ordered Ga0.4Al0.6As [Cm], uniaxial strain ∥ [100]: -2.4% by HSE → mean atomic volume 22.6 Å^3/atom
In2AlNSb2 [I-4m2] by HSE → mean atomic volume 25.4 Å^3/atom
MgPd2Ag [Fm-3m] by r²SCAN+D3(BJ)-ATM → mean atomic volume 15.7 Å^3/atom
FrBiN2 [Fd-3m] by GGA-PBEsol → mean atomic volume 27.6 Å^3/atom
Cd3HgSTe3 [P3m1], uniaxial strain ∥ [11-20]: -0.5% by r²SCAN+D4+SOC → mean atomic volume 32.2 Å^3/atom
tin disulfide [Pa-3] by r²SCAN+rVV10 → mean atomic volume 25.8 Å^3/atom
Ga4PAsSb2 [R3m] by HSE → mean atomic volume 25.2 Å^3/atom
Li2TlGaTe4 (lithium thallium gallium telluride) [I-4], uniaxial strain ∥ [001]: -2% by GGA-PBEsol → mean atomic volume 31.2 Å^3/atom
Zn2Cd2SeTe3 [Amm2] by HSE → mean atomic volume 30.5 Å^3/atom
Ge3Sn6C [R3m], at 3 GPa by GGA-PBEsol → mean atomic volume 25.9 Å^3/atom
LiNO2 [Imm2] by MACE-MPA-0 (machine-learned potential) → mean atomic volume 10.7 Å^3/atom
intermetallic Ti2RhPtPb2 [P-6m2] by HSE → mean atomic volume 18.0 Å^3/atom